{"compound": "Co5Si", "space_group": "Cmmm", "method": "MACE-MPA-0 (machine-learned potential)", "volume [Å³/atom]": 10.7}
{"compound": "CoNbO3", "space_group": "R-3", "method": "GGA-PBEsol", "remark": "not the ground state", "volume [Å³/atom]": 10.6}
{"compound": "Mn3IrRhTe8", "space_group": "Cm", "system": "at 4 GPa", "method": "HSEsol", "remark": "doubtful: it relaxed to a cell whose proportions differ from the given one's by over 8%", "volume [Å³/atom]": 23.3}
{"compound": "AgAl3As2Se2", "space_group": "P-4m2", "method": "GGA-PBEsol", "volume [Å³/atom]": 23.6}
{"compound": "FeCoPd4Ni5", "space_group": "Cm", "system": "+1.5% isotropic strain within the (001) plane", "method": "EAM (force field)", "volume [Å³/atom]": 12.8}
{"compound": "La2FeAlO6", "space_group": "C2/m", "system": "+2% biaxial strain in the (001) plane", "method": "r²SCAN", "volume [Å³/atom]": 11.8}
{"compound": "Ti2WPt3", "space_group": "P3m1", "system": "6 GPa", "method": "EAM (force field)", "volume [Å³/atom]": 15.7}
{"compound": "NbMo3Co3", "space_group": "P-6m2", "system": "under uniaxial strain of -2.25% in the [11-20] direction", "method": "GGA-PBEsol", "volume [Å³/atom]": 13.1}
{"compound": "IrCuS4", "space_group": "Cmmm", "method": "N12", "volume [Å³/atom]": 17.6}
{"compound": "MnFe2PtNi2", "space_group": "P4mm", "system": "+1% biaxial strain in the (001) plane", "method": "GGA-PBEsol", "remark": "doubtful", "volume [Å³/atom]": 12.0}
{"compound": "Zn2SiTe4", "space_group": "I-42m", "method": "HSE", "volume [Å³/atom]": 30.7}
{"compound": "Ga4Al3P3Sb4", "space_group": "R3m", "method": "SevenNet-0 (machine-learned potential)", "volume [Å³/atom]": 25.8}
{"compound": "HfNbF6", "space_group": "I4/mmm", "method": "GGA-PBEsol", "volume [Å³/atom]": 17.5}
{"compound": "Gd2CN2O2", "space_group": "P-3m1", "system": "-0.8% isotropic strain within the (0001) plane", "method": "SevenNet-l3i5 (machine-learned potential)", "volume [Å³/atom]": 14.7}
{"compound": "AuTaF6", "space_group": "R-3", "method": "GGA-PBEsol", "remark": "doubtful: it relaxed to a cell whose proportions differ from the given one's by over 8%", "volume [Å³/atom]": 16.8}
{"compound": "Al6Si5", "space_group": "R-3c", "system": "15 GPa", "method": "r²SCAN", "volume [Å³/atom]": 16.7}